## TiSiC2 (space group P-4m2), -1.6% biaxial strain in the (110) plane
PBEsol on HSE06 bands + spin-orbit coupling results
hole mobility at room temperature averaged over directions in the strained plane: 150.3 cm² V⁻¹ s⁻¹